First-principles data

Formula & Space group & System & Functional & Mixing energy [meV/atom] & Interaction parameter [eV per shared site] & Density [g/cm³] & Volume above Vegard's law [%] \\
\hline
Ga0.867B0.133N & P63mc & random alloy & r²SCAN & 111.6 & 1.931 & 5.95 & 0.8 \\